Calculated properties

Compound & Symmetry & System & Functional & Remark & Result \\
\hline
CdPb$_{5}$S$_{6}$ (cadmium lead sulfide) & C2/m & - & PET-OMat-S (machine-learned potential) & - & polycrystalline transverse sound velocity 1.748 km s⁻¹; θ$_{D}$ from elastic constants 196.6 K \\
Nb$_{5}$Mo$_{4}$Al intermetallic & P4/mmm & - & OFR2 & - & electronic density of states near the Fermi level (within about 0.2 eV) 0.561 states/eV per atom \\
Y$_{2}$ZrCo$_{2}$ intermetallic & Immm & (100)-oriented surface, film 3.8 angstroms in thickness & GGA-PBEsol & - & electronic density of states near the Fermi level (within about 0.2 eV) 0.919 states/eV per atom \\
PtAlO4 & Pmmm & - & GGA-PBEsol & - & electronic density of states near the Fermi level (within about 0.4 eV) 0.507 states/eV per atom \\
RbAgHgTe$_{2}$ (rubidium silver mercury telluride) & C2/m & (100)-oriented surface, film 6.9 angstroms in thickness & HSE06 hybrid DFT & - & calculated electronic band gap 1.5 eV \\
La6IrSn2 & P-62m & (10-10) surface, 22.0 Å film & r²SCAN+SOC & doubtful: it includes the strain energy of another functional's geometry & specific surface energy 0.8 J m-2 \\
MnS2 & - & sheet & HISS & - & ionization potential 6.3 eV \\
Rh$_{3}$Ru$_{5}$ intermetallic & P2/m & - & PBEsol+DMFT & - & calculated electronic band gap 0.0 eV \\
Rb$_{2}$AsOF$_{5}$ & I4mm & neutral vacant rubidium site, cell size N$_{atoms}$ = 36 & r²SCAN+D3(BJ)-ATM & - & cell spin magnetic moment 1 μB; largest single-site spin moment (m$_{max}$) 0.269 μB \\
InAl4P4As & R3m & - & PET-OMAD-S+D3(BJ) (machine-learned potential) & - & lowest zone-center optical phonon frequency (negative if imaginary) 44.14 cm⁻¹ \\
La2PbI2 & P-3m1 & sheet, 2 layers & HISS+SOC & - & calculated E$_{g}$^dir 0.713 eV \\
Mg$_{2}$AuGaSe$_{4}$ (magnesium gold gallium selenide) & I$\bar{4}$2m & - & r2SCAN meta-GGA & - & electron effective mass 0.14 mₑ \\